DFT results

| Compound | Symmetry | Method | Formation enthalpy [eV atom⁻¹] |
|---|---|---|---|
| Cs4Sn2S5 | Cm | DFT (r2SCAN) | -1.13 |